{"compound": "ordered AlSb₀.₅As₀.₅", "space_group": "P4̄m2", "system": "manganese at the aluminum position (Mn_Al), ordered phase of the alloy", "method": "HSE", "nearest-neighbour Mn–As distance, charge state 0 [Å]": 2.53, "Mn displacement from the ideal lattice site, charge state 0 [Å]": 0.15, "nearest-neighbour Mn–As distance, charge state -1 [Å]": 2.55, "Mn displacement from the ideal lattice site, charge state -1 [Å]": 0.11}